Computed values

Calculations on rhombohedral Al₂AsSb in No. 160 with r²SCAN yield an orientationally averaged effective hole mass (harmonic average) of 0.255 m0. Calculations on rhombohedral Nb₄WSe₁₀ in No. 160 (+1.5% (0001) biaxial strain) with r²SCAN+rVV10 yield an ε⊥ (normal to the (0001) plane) of -0.662 %. Calculations on trigonal Hg₂ZnSb₂ in No. 156 with PET-MAD-S 1.6 (machine-learned potential) yield an atomic volume of 26.3 A^3/atom. With SCAN+rVV10, we obtain for tetragonal SmMn₂Sn₂ in No. 139 a DOS within ~0.2 eV of EF of 1.351 states/eV per atom, a degree of spin polarisation around EF of 71.04 % and a maximum site-projected spin moment of 5.466 μB. Calculations on simple cubic P (at a pressure of 10 GPa) with HSE06+D3(BJ) yield a DOS within ~0.2 eV of EF of 0.235 states/eV per atom and a mean Fermi speed of 19.20 10⁵ m/s. Calculations on TaAg6Al5 in Cmmm with HSE06 (remark: doubtful: it includes the strain energy of another functional's geometry) yield a ΔEf of 0.09 eV atom⁻¹. With N12, we obtain for orthorhombic WB (+2.4% (001) biaxial strain) a DOS within ~0.2 eV of EF of 0.450 states/eV per atom, a mean Fermi speed of 6.215 10⁵ m/s, a strain energy per atom of 19.26 meV/atom and an average in-plane normal stress (+ tensile, − compressive) of 12.15 GPa. With LDA, we obtain for tetragonal SrLaAlO₄ in No. 107 an average electron effective mass of 0.65 m0.